When thermal atomic layer deposition of ruthenium from (p-cymene)(1,3-cyclohexadiene)ruthenium and NH3 on the Ru(10-15) surface (doses: 10 Pa for 2 s then 100 Pa for 10 s, with 5 s purges, chd: 1,3-cyclohexadiene, cymene: p-cymene) is calculated with a mean-field microkinetic model on RPBE//rev-vdW-DF2 (worse than guessing on published processes) (remark: this model missed its lab check; every site acts as a step edge in the model; the precursor already loosens a ligand as it lands; the model has no sink for the precursor's carbon, so any that stays limits growth; unlimited, CVD-like growth from an endless supply of gas, with solid C favoured), the net GPC (Ru, 200 °C) is 35 atoms/nm².